{"compound": "scheelite-type PWO", "system": "Cl_{O}, 1 out of 16", "method": "r2SCAN+rVV10", "remark": "doubtful: it includes the strain energy of another functional's geometry", "substitution energy [eV]": 2.98}